Calculations on C8H8O4W (Aea2) with r2SCAN+rVV10 yield an O 2p electron count per atom (filled states) of 4.4 and a barycentre of the filled part of the O 2p band referenced to the valence band edge E$_v$ of -6.23 eV.
Calculations on Y2Fe17N3 (P63/mmc) with DFT-r2SCAN yield an Y 4d electron count per atom (filled states) of 2.1, an Y 4d-band center vs. E$_F$ (occupied states) of -2.65 eV, a Fe 3d electron count per atom (filled states) of 6.7, a Fe 3d-band center vs. E$_F$ (occupied states) of -2.64 eV, a N 2p electron count per atom (filled states) of 4.3 and a N 2p-band center vs. E$_F$ (occupied states) of -5.55 eV.
Calculations on Ti$_6$CrSn$_2$ (P-62m, #189) with DFT-r2SCAN yield a Ti 3d electron count per atom (filled states) of 2.9, a Ti 3d-band center vs. E$_F$ (occupied states) of -1.34 eV, a Cr 3d electron count per atom (filled states) of 5.2, a Cr 3d-band center vs. E$_F$ (occupied states) of -2.05 eV, a Sn 5s electron count per atom (filled states) of 1.4 and a Sn 5s-band center vs. E$_F$ (occupied states) of -7.98 eV.
With DFT-r2SCAN, we obtain for Eu2Mn5Al12 (R-3m) an Al 3p electron count per atom (filled states) of 2.3 and an Al 3p-band center vs. E$_F$ (occupied states) of -3.65 eV.
Calculations on La6In5Ge (Cmmm) with DFT-r2SCAN yield a La 5d electron count per atom (filled states) of 2.2, a La 5d-band center vs. E$_F$ (occupied states) of -1.80 eV, a La 4f electron count per atom (filled states) of 0.1, a La 4f-band center vs. E$_F$ (occupied states) of -1.05 eV, an In 5s electron count per atom (filled states) of 1.2 and an In 5s-band center vs. E$_F$ (occupied states) of -5.37 eV.
Calculations on Tl$_3$U$_2$NpS$_6$ (C2/m, #12) with r2SCAN+rVV10 yield a Np 6d electron count per atom (filled states) of 2.0, a Np 5f electron count per atom (filled states) of 4.2, a barycentre of the filled part of the Np 5f band referenced to the valence band edge E$_v$ of -1.21 eV, a S 3p electron count per atom (filled states) of 4.5 and a barycentre of the filled part of the S 3p band referenced to the valence band edge E$_v$ of -4.00 eV.
Calculations on Zr$_5$Ge$_2$Te (I4/mcm, #140) with DFT-r2SCAN yield a Te 5s electron count per atom (filled states) of 1.6, a Te 5s-band center vs. E$_F$ (occupied states) of -12.95 eV, a Te 5p electron count per atom (filled states) of 4.1 and a Te 5p-band center vs. E$_F$ (occupied states) of -4.94 eV.
With DFT-r2SCAN, we obtain for BaLaZn$_{10}$ (Pmmm, #47) a Ba 5p electron count per atom (filled states) of 6.0, a Ba 5p-band center vs. E$_F$ (occupied states) of -13.51 eV, a La 5d electron count per atom (filled states) of 3.2, a La 5d-band center vs. E$_F$ (occupied states) of -2.13 eV, a La 4f electron count per atom (filled states) of 0.2 and a La 4f-band center vs. E$_F$ (occupied states) of -1.47 eV.
With r2SCAN+rVV10, we obtain for CaLa2Sb2 (P4/mbm) a La 5d electron count per atom (filled states) of 2.2, a La 5d-band center vs. E$_F$ (occupied states) of -2.06 eV, a La 4f electron count per atom (filled states) of 0.2, a La 4f-band center vs. E$_F$ (occupied states) of -1.66 eV, a Sb 5s electron count per atom (filled states) of 1.5 and a Sb 5s-band center vs. E$_F$ (occupied states) of -9.23 eV.
Calculations on Sc$_3$PdGaAl$_2$Ge$_2$ (Amm2, #38) with DFT-r2SCAN yield a Sc 3d electron count per atom (filled states) of 1.9, a Sc 3d-band center vs. E$_F$ (occupied states) of -2.31 eV, a Pd 4d electron count per atom (filled states) of 9.2, a Pd 4d-band center vs. E$_F$ (occupied states) of -4.52 eV, a Ga 4s electron count per atom (filled states) of 1.1 and a Ga 4s-band center vs. E$_F$ (occupied states) of -7.42 eV.
With DFT-r2SCAN, we obtain for Ti12Al3Ge (Pmmm) a Ti 3d electron count per atom (filled states) of 2.9, a Ti 3d-band center vs. E$_F$ (occupied states) of -1.28 eV, an Al 3p electron count per atom (filled states) of 2.7, an Al 3p-band center vs. E$_F$ (occupied states) of -2.31 eV, a Ge 4s electron count per atom (filled states) of 1.4 and a Ge 4s-band center vs. E$_F$ (occupied states) of -9.35 eV.
Calculations on VFe2Zn (Fm-3m) with DFT-r2SCAN yield a V 3d electron count per atom (filled states) of 4.0, a V 3d-band center vs. E$_F$ (occupied states) of -2.31 eV, a Fe 3d electron count per atom (filled states) of 6.7, a Fe 3d-band center vs. E$_F$ (occupied states) of -3.02 eV, a Zn 3d electron count per atom (filled states) of 9.9 and a Zn 3d-band center vs. E$_F$ (occupied states) of -7.48 eV.